Computed values

## reaction TaCp(NH)(CO)2* → TaCp(NH)(CO)* + CO* on N-terminated ε-TaN(10-11)
rev-vdW-DF2 results
d(Ta–C) at the transition state for the bond being cleaved: 2.59 Å
TS imaginary mode frequency with a frozen slab (absolute value): 35 1/cm
q_Bader(ads) at the TS: -2.46 e
change in forward activation energy on including zero-point energy: -0.02 eV

## Ta(CH3)3Cl* → Ta(CH3)2Cl* + CH3* on Al-terminated Al3Ta(110)
rev-vdW-DF2 results
d(Ta–C) at the transition state for the bond being cleaved: 3.41 Å
TS imaginary mode frequency with a frozen slab (absolute value): 57 1/cm
q_Bader(ads) at the TS: -1.70 e
change in forward activation energy on including zero-point energy: -0.03 eV